| Formula | Space group | System | Functional | Remark | Calculated minimum direct energy gap [eV] |
|---|---|---|---|---|---|
| CdI$_4$Zn | #17 | - | r2SCAN+D3(BJ)-ATM | - | 3.136 |
| HgMgS$_4$Zn$_2$ | #160 | +1.2% (0001) biaxial strain | DFT-r2SCAN | - | 1.352 |
| S$_2$Te | #5 | P = 2 GPa | rev-vdW-DF2 | - | 0.833 |
| CdP$_4$Zn | #7 | [010]–[001] shear strain: +3% | DFT-PBEsol | - | 1.646 |
| Ag$_2$F$_5$Sc | #71 | P = 6 GPa | DFT-HSE06 | - | 3.562 |
| Al$_2$As$_5$GaIn$_2$ | #160 | P = 1 GPa | B1WC | - | 1.052 |
| Sr4SSe3 | Cmmm | on the lattice of Ba4SSe3 | DFT-PBEsol | - | 2.320 |
| Cu2HgSnSTe3 | Cm | at 1.5 GPa | HSEsol | doubtful | 0.511 |